First-principles data

compound; space group; system; method; remark; a_iso(¹⁷O) [MHz]; ¹⁷O dipolar hyperfine coupling T (A∥ = a_iso + 2T) [MHz]; ¹⁷O quadrupolar coupling constant C_Q [MHz]; Voronoi spin population of the atom [electrons]
m-hafnia; -; Ru-for-Hf substitution (Ru_Hf), charge -3, spin 1/2, about C1 symmetry, nucleus: O with 3 Hf at 2.05 to 2.15 Å, 3.11 Å from the atom with the most spin; PBEsol on HSE06 geometries; this charge is never the stable one; -10.3; -3.23; -0.55; 0.028
alpha-quartz silicon dioxide; P3221; Ge–C defect pair (Ge_Si–C_O), charge 0, spin 1, about C1 symmetry, nucleus: O with 2 Si at 1.61 Å, 3.22 Å from the atom with the most spin; DD-PBE0 on HSE06 geometries; -; -3.27; -0.89; -5.55; 0.013